Computed values

crystal; case; theory; remark; Ga 1s binding energy shift in the initial-state approximation, relative to the Ga mean in the pristine film [eV]; change in the atom's initial-state Ga 1s binding energy on introducing the defect [eV]
amorphous InGaZnO4 (cooled at 3 K/ps); "Ga atom (bonded to 4 O; to 5 O without the defect; 2.31 Å from the defect) at interstitial H (charge -1; as a hydroxyl; nearest metals Ga at 2.3 Å, Zn at 2.5 Å, Zn at 2.6 Å, In at 3.0 Å and Zn at 3.1 Å)"; r2SCAN meta-GGA; "not checked against measurements; a learned potential made the glass; it may ionize in a larger cell; metals trap two of the electrons, and in HSE06 such forms are almost never as stable as charge +1; without the cell's charged background, about 0.2 eV higher per unit of positive charge; with the core hole its sign may differ"; -0.07; 0.53